First-principles data

When PtNi₃Si₂ in P6̄m2, #187 (under 3 GPa) is calculated with HSE12, the N(E) within ~0.2 eV of EF is 0.283 states/eV per atom. We ran SG4 on Pb₄Sn₃S₆Se in Cm, #8 (+2% [010] uniaxial strain) and found that its volume per atom is 25.1 Å^3/atom. When C₁₆H₄F₆P₂S₂ in P1̄, #2 is calculated with r2SCAN+D3(BJ), the theoretical Eg (direct) is 1.850 eV. When BaLaZnNbO₆ in P1, #1 (-3% uniaxial deformation along [001], cell otherwise fixed) is calculated with DFT (PBEsol), the strain energy is 10.20 meV atom⁻¹ and the uniaxial stress σ (positive in tension) is -8.308 GPa.